Q: What does r2SCAN meta-GGA give for N₂H₉InP₂O₈ (#43) (remark: has imaginary modes)?
A: The most negative phonon frequency is -486 cm⁻¹, the highest phonon frequency ω_max is 3374 cm⁻¹ and the maximum ω_LO(Γ) is 3374 cm⁻¹.

Task: estimate the r2SCAN meta-GGA result for SnNb2F11 (Ibam) (remark: has imaginary modes).
Answer: most negative phonon frequency -113 cm⁻¹

Task: estimate the r2SCAN meta-GGA result for Cs₂Cu₃HfF₁₂ (#166) (remark: has imaginary modes).
Answer: most negative phonon frequency -27 cm⁻¹, highest phonon frequency ω_max 600 cm⁻¹ and maximum ω_LO(Γ) 596 cm⁻¹

Q: What does r2SCAN meta-GGA give for cubic double perovskite Ba₂YBiO₆ (remark: has imaginary modes)?
A: The most negative phonon frequency is -103 cm⁻¹ and the highest phonon frequency ω_max is 719 cm⁻¹.

Task: estimate the r2SCAN meta-GGA result for Ba₃ScB₉O₁₈ (#176) (remark: has imaginary modes).
Answer: most negative phonon frequency -36 cm⁻¹ and highest phonon frequency ω_max 1552 cm⁻¹

Task: estimate the r2SCAN meta-GGA result for Ca5Ag3 (I4/mcm) (remark: has imaginary modes).
Answer: most negative phonon frequency -13 cm⁻¹ and highest phonon frequency ω_max 192 cm⁻¹

Task: estimate the r2SCAN+rVV10 result for Sn₂P₂S₆ (#148) (remark: has imaginary modes).
Answer: most negative phonon frequency -22 cm⁻¹, highest phonon frequency ω_max 588 cm⁻¹ and maximum ω_LO(Γ) 588 cm⁻¹

Q: What does r2SCAN+U give for NaU(SO₄)₂·H₂O (#154) (remark: has imaginary modes)?
A: The most negative phonon frequency is -155 cm⁻¹, the highest phonon frequency ω_max is 3782 cm⁻¹ and the maximum ω_LO(Γ) is 3782 cm⁻¹.

Task: estimate the r2SCAN meta-GGA result for Sr3CuNb2O9 (C2/m) (remark: has imaginary modes).
Answer: most negative phonon frequency -114 cm⁻¹, highest phonon frequency ω_max 850 cm⁻¹ and maximum ω_LO(Γ) 844 cm⁻¹

Q: What does r2SCAN+rVV10 give for BaAg₂Te₂ (#62) (remark: has imaginary modes)?
A: The most negative phonon frequency is -7 cm⁻¹ and the highest phonon frequency ω_max is 149 cm⁻¹.

Task: estimate the r2SCAN meta-GGA result for Cs3As5O9 (P31m) (remark: has imaginary modes).
Answer: most negative phonon frequency -34 cm⁻¹, highest phonon frequency ω_max 875 cm⁻¹ and maximum ω_LO(Γ) 875 cm⁻¹

Q: What does r2SCAN+rVV10 give for Ba₃V₂Se₈ (#166) (remark: has imaginary modes)?
A: The most negative phonon frequency is -33 cm⁻¹, the highest phonon frequency ω_max is 428 cm⁻¹ and the maximum ω_LO(Γ) is 427 cm⁻¹.